Calculated properties

crystal & system & functional & remark & ¹¹⁵In NMR quadrupolar coupling parameter C_Q [MHz] \\
\hline
amorphous InGaZnO4 cooled from the melt at 270 K/ps & In atom (bonded to 6 O; 3.65 Å from the defect) at an O vacancy (charge +2; the missing O was bonded to 2 In and 2 Zn; nearest metals Zn at 1.6 Å, Zn at 1.9 Å, In at 2.5 Å, In at 2.6 Å and Ga at 3.0 Å) & LAK on r²SCAN geometries & such values missed their lab check, which had only other elements; a learned potential made the glass; includes a lasting rearrangement of the glass & 169 \\